First-principles data

| Formula | System | Functional | Remark | Result |
|---|---|---|---|---|
| interstitial O at the coincidence interface of Si-terminated NiSi2(111) with Ti-terminated TiN(111) | one solute atom per 0.88 nm², matched at 7:12 surface cells, rotated by 10.9°, TiN strained by -2.8% and -2.8% | DFT-r2SCAN | not checked against measurements; an idealized interface, with no sites tried inside the TiN | ΔE$_{seg}$ for the preferred segregation site, vs an interstitial site in bulk NiSi$_2$ (<0 = bound) -2.01 eV |
| interstitial H solute at the [1$\bar{1}$0] Σ11 (113) symmetric tilt grain boundary in C1 NiSi$_2$ | most stable interstitial site, one solute atom per 0.72 nm² | DFT-r2SCAN | not checked against measurements | E$_{segr}$ vs interstitial solute in bulk NiSi$_2$ (<0 = bound) -1.22 eV |